| Formula | Space group | Case | Functional | Remark | Result |
|---|---|---|---|---|---|
| baddeleyite-type hafnium oxide | - | Si-In pair (SiHf–InHf), charge 0, spin 1/2, about C1 symmetry, nucleus: O with 1 O at 2.10 Å and 3 Hf at 2.10 to 2.16 Å, 2.1 Å from the atom with the most spin | r²SCAN on HSE06 geometries | a lower, rearranged state exists | quadrupole coupling eQVzz/h of ¹⁷O -5.86 MHz; net spin on the atom (in its Voronoi cell) 0.448 electrons |
| HZO | #7 | W-La pair (WHf–LaZr), polar orthorhombic phase, Hf and Zr in alternate (001) planes, charge -2, spin 3/2, about C1 symmetry, nucleus: O with 1 Hf at 2.05 Å, 1 W at 2.11 Å, 1 Zr at 2.18 Å and 1 La at 2.83 Å, 2.11 Å from the atom with the most spin | PBEsol on HSE06 geometries | the sign means little, as η is near 1 | quadrupole coupling eQVzz/h of ¹⁷O -1.90 MHz |
| corundum (alumina) | - | Ge-Ca pair (GeAl–CaAl), charge +2, spin 1, about C1 symmetry, nucleus: O with 3 Al at 1.86 to 1.93 Å and 1 Ca at 2.14 Å, 2.14 Å from the atom with the most spin | r²SCAN on HSE06 geometries | - | quadrupole coupling eQVzz/h of ¹⁷O -5.40 MHz; net spin on the atom (in its Voronoi cell) 0.375 electrons |
| monoclinic zirconia | #14 | Ca-C pair (CaZr–CO), charge -1, spin 1/2, on the O site with 3 Zr at a mean 2.09 Å, about C1 symmetry, nucleus: O with 3 Zr at 2.04 to 2.16 Å, 2.74 Å from the atom with the most spin | DD-PBE0 on HSE06 geometries | the sign means little, as η is near 1 | quadrupole coupling eQVzz/h of ¹⁷O 0.49 MHz |